{"compound": "Y3ScO6", "space_group": "Cmc21", "system": "O(i) center", "method": "r2SCAN with HSE06 band edges", "spectral width of the emission at T = 300 K (e⁻ capture, initial q = -1) [eV]": 0.80}
{"compound": "Sr3SiO", "space_group": "Pnma", "system": "F(O) center", "method": "HSE06", "donor level (1+/0) above Ev [eV]": 0.70, "donor level (1+/0) below Ec [eV]": 0.00}
{"compound": "chalcopyrite BeGeN2", "system": "Mn(Ge) center", "method": "r2SCAN with HSE06 band edges", "number of unpaired electrons (q = +1)": 2, "number of unpaired electrons (q = 0)": 3, "number of unpaired electrons (q = -1)": 4, "number of unpaired electrons (q = -2)": 5}
{"compound": "Sc3Mg4Al(011) surface", "space_group": "Immm", "system": "half a layer of Mg termination above Sc and Mg", "method": "r²SCAN", "work function [eV]": 3.52}
{"compound": "Ba5Mg18Si13(11-20) surface", "space_group": "P-62m", "system": "Ba2Si termination above 2 Mg", "method": "r²SCAN", "work function [eV]": 2.69}
{"compound": "Sc3Ga5O12", "space_group": "Ia-3d", "system": "F on O's site, in the growth that favours it most", "method": "r2SCAN with HSE06 band edges", "remark": "further charges may be stable", "ΔHf (EF = E_VBM + Eg/2) [eV]": -0.03}
{"compound": "CaAu2O4", "space_group": "I41/a", "method": "r²SCAN", "heat of formation [eV per atom]": -1.24}
{"compound": "orthorhombic GeSe", "system": "Se vacancy (V(Se)) diffusion, ion charge: -2, path: the easiest", "method": "r2SCAN+rVV10 on a learned potential's paths", "migration energy barrier [eV]": 0.70}
{"compound": "Ag2Cd3P10", "space_group": "R3m", "system": "self-trapped hole polaron", "method": "r²SCAN", "remark": "no self-trapped carrier was found", "self-trapping energy EST [eV]": 0.00}
{"compound": "CsHSi2O5(001) surface", "space_group": "Pnma", "system": "half a layer of H termination above Cs", "method": "r²SCAN", "vertical relaxation of surface hydrogen (negative towards the centre of the slab) [Å]": -0.24}
{"compound": "PdAuSe4(10-1) surface", "space_group": "P2/m", "system": "half a layer of Pd termination above Se", "method": "r²SCAN", "E_surf [J/m^2]": 0.35}
{"compound": "Na2MgSi5O12 clinopyroxene", "system": "V(O) center, Wyckoff position 4g (0.32, 0.02, 0.62)", "method": "r2SCAN with HSE06 band edges", "number of unpaired electrons (q = +2)": 0.00, "number of unpaired electrons (q = 0)": 0.00, "number of unpaired electrons (q = -1)": 1, "number of unpaired electrons (q = -2)": 0.00}
{"compound": "B2S3", "space_group": "P21/c", "method": "r2SCAN+rVV10", "energy per unit area required to peel a layer from the bulk [meV Å⁻²]": 13.2, "exfoliation energy E_exf [meV atom⁻¹]": 75, "ionization potential of the 2D sheet [eV]": 6.71, "electron affinity of an isolated layer [eV]": 3.66, "monolayer thickness t (top to bottom atomic plane) [Å]": 1.84}
{"compound": "hexagonal CdSe", "system": "Zr(Cd) center, at the chemical potential limit most favorable to the defect", "method": "r2SCAN+rVV10 with HSE06 band edges", "remark": "further charges may be stable", "ΔHf (EF = E_VBM + Eg/2) [eV]": 0.36}
{"compound": "defect chalcopyrite ZnGa2Te4", "space_group": "I-4", "system": "Te vacancy", "method": "r2SCAN+rVV10 with HSE06 band edges", "E_ZPL (electron capture, initial charge +2) [eV]": 1.22, "structural relaxation energy after a defect of charge +2 captures an electron [eV]": 0.63, "mean energy of the phonons coupled to electron capture by a center of charge +2 [meV]": 6, "lower bound on the Huang–Rhys factor S for electron capture in charge state +2": 99.1, "classical barrier height Eb for radiationless electron capture at defect charge +2 [eV]": 0.14, "PL band maximum ħω_max for radiative capture of a CBM electron in charge state +2 [eV]": 0.59}
{"compound": "zinc-blende MgTe", "system": "Sc(Mg) center, at the chemical potential limit most favorable to the defect", "method": "r2SCAN+rVV10 with HSE06 band edges", "E_f(q = +1, EF = E_VBM) [eV]": -1.08, "E_f(q = 0, EF = E_VBM) [eV]": 1.39, "E_f(q = -1, EF = E_VBM) [eV]": 4.92, "E_f(q = -2, EF = E_VBM) [eV]": 8.49}